At the Stillinger-Weber (force field) level, CdHgZn2S4 (Ama2) shows a polycrystalline shear modulus in the Voigt-Reuss-Hill approximation of 30.50 GPa, an aggregate Young's modulus Y (VRH) of 80.84 GPa, a highest Γ-point phonon frequency of the simulation cell of 450.8 cm⁻¹, a total energy with respect to the I$\bar{4}$-ordered phase of 7.461 meV atom⁻¹, a Poisson's ratio (Hill) of 0.325 and a polycrystalline longitudinal sound velocity of 4.702 km/s. At the rVV10 level, NbSnPt$_2$S$_8$ (No. 12) shows a formation energy of -0.62 eV/atom. According to r2SCAN meta-GGA, TiTaNbMo$_6$ (No. 149) (+1.5% biaxial strain in (0001), no Poisson relaxation) has a mean NN distance of 2.759 angstrom, a shortest Mo–neighbor distance in the first coordination shell of 2.743 angstrom and a distance from molybdenum to the furthest atom in its first coordination sphere of 2.806 angstrom. According to HSE06 hybrid DFT, Rb4K8SbAsBi2 (Imm2) (at 2 GPa) has a calculated direct band gap of 0.706 eV. According to DFT (PBEsol), ZrVW (No. 74) (+2.4% uniaxial deformation along [001]) has a mean atomic volume of 17.2 Å3/atom. At the SevenNet-l3i5 (machine-learned potential) level, Sc4NbP5 (Immm) shows a polycrystalline shear modulus in the Voigt-Reuss-Hill approximation of 41.78 GPa, an aggregate Young's modulus Y (VRH) of 111.7 GPa, a Poisson's ratio (Hill) of 0.337, a polycrystalline longitudinal sound velocity of 6.572 km/s, a polycrystalline transverse sound velocity of 3.262 km/s and an elastic Debye temperature θ$_D$ of 415.2 K. At the r2SCAN meta-GGA level, Nb$_4$MoGa (No. 124) shows a mean atomic volume of 17.8 Å3/atom. According to DFT (PBEsol), Ta$_5$Mn$_4$Ni (No. 123) has a formation energy of -0.23 eV/atom. At the B3PW91 level, LiSr$_2$CuO$_4$ (No. 123) (lattice fixed to that of LiSr$_2$AgO$_4$) shows a calculated E$_{gap}$ of 1.98 eV. At the DFT (PBEsol) level, CoNiV$_2$Sb$_4$ (No. 164) (+0.75% biaxial strain parallel to (0001)) shows a DOS within ~0.2 eV of E$_F$ of 0.785 states/eV per atom, a strain energy E$_s$ of 0.951 meV atom⁻¹ and an avg. in-plane stress (+ = tension) of 1.088 GPa. At the BEEF-vdW level, CsZnP (No. 187) shows an elastic Debye temperature θ$_D$ of 241.5 K. According to HSE06 hybrid DFT, ordered CsO$_4$I$_{0.5}$Br$_{0.5}$ (No. 119) has a calculated E$_{gap}$ of 4.83 eV. At the DFT-LDA level, La$_4$BiS$_7$ (No. 115) (at p = 2 GPa) shows a mean atomic volume of 22.1 Å3/atom. At the vdW-DF level, gallium(II) sulfide (No. 166) (-1% biaxial strain parallel to (10$\bar{1}$0)) shows a harmonic average of the effective mass of holes over crystal directions of 0.479 m_e. According to r2SCAN meta-GGA, La$_2$IrO$_5$ (No. 87) (+0.8% biaxial strain parallel to (100)) has a DOS within ~0.4 eV of E$_F$ of 0.615 states/eV per atom, a strain energy E$_s$ of 1.341 meV atom⁻¹ and an avg. in-plane stress (+ = tension) of 1.851 GPa. According to PET-OMAD-S+D3(BJ) (machine-learned potential), Sb$_4$Se$_3$ (No. 166) has a mean atomic volume of 25.8 Å3/atom.